First-principles data

wurtzite GaN [P63mc], Tc on Ga's site, charge +1, spin 1/2, about Cs symmetry, nucleus: Ga with 4 N at 1.93 to 1.98 Å, 3.15 Å from the atom with the most spin, mean of 4 alike by DD-PBE0 on HSE06 geometries (remark: the isotropic part lacks core polarization) -> ⁶⁹Ga isotropic hyperfine coupling 19.7 MHz, b(⁶⁹Ga) (axial hf term, A∥ = a + 2b) 1.87 MHz
monoclinic Ga2O3, calcium–hafnium defect pair (Ca(Ga)–Hf(Ga)), charge +1, spin 1/2, on the Ga site with 6 O at a mean 2.00 Å and the Ga site with 6 O at a mean 2.00 Å, about C1 symmetry, nucleus: Ga with 6 O at 1.93 to 2.07 Å, 2.07 Å from the atom with the most spin by DD-PBE0 on HSE06 geometries (remark: the isotropic part lacks core polarization) -> ⁶⁹Ga isotropic hyperfine coupling -43.2 MHz, b(⁶⁹Ga) (axial hf term, A∥ = a + 2b) -0.60 MHz